Computed values

Task: estimate the r²SCAN+rVV10//rev-vdW-DF2 result for the N-loss step CH₃NC(CH₃)N* → CH₃CNCH₃* + N* on the ScSi(010) slab (Sc/Si-terminated, bulk cell edges c < a < b) (remark: the same calculation in rev-vdW-DF2 missed its lab check; the program warned about an electronic state).
Answer: energy barrier for the surface reaction from the adsorbed initial state 1.09 eV

Q: What does HSE06 give for a carbon dangling bond (C on a top-layer Si site, with three C neighbors) near the interface between SiO₂ and the polar faces of 4H-SiC (model 4) (1.1 Å into the 4H-SiC from its (0001) silicon-face interface with SiO₂ (interface 1)) (remark: one site in one model; shallow levels aren't counted)?
A: The most stable defect charge state at the valence-band edge of 4H-SiC is 1 e and the equilibrium charge state at EF = EC in 4H-SiC is 0.00 e.